Calculated properties

* Mg7OsMo16O56 (P1): HSE06 V/N 16.2 Å³/atom
* MgZr4Ni4Cu2Pb4Sn (I-4): r2SCAN+rVV10 V/N 18.8 Å³/atom
* Hf3TiWC4 (Cm): r²SCAN V/N 12.7 Å³/atom
* Ti3Ga2N2 (P-3m1): r²SCAN V/N 12.8 Å³/atom